First-principles data

## reaction Mo(CH2CHCH2)Cp(CO)2* → Mo(cyclo[CCHCHCHCH])(CH2CHCH2)(CO)2* + H* on Mo(110) precovered with 11.4 H per nm², supercell area of 1.75 nm²
r2SCAN+rVV10//rev-vdW-DF2 results
remark: the same calculation in rev-vdW-DF2 missed its lab check on clean surfaces' barriers
energy of the activated complex relative to the reactant in the gas phase: -1.93 eV
transition-state energy relative to that on the clean surface, both referenced to the gas phase: 2.72 eV